DFT (r2SCAN) gives the (010) surface of MgAs2O6 (space group C2/c) a surface energy of 0.84 J/m^2. DFT (r2SCAN) gives Ir3Ru3V(11-20) surface (space group #176) a surface energy of 3.34 J/m^2.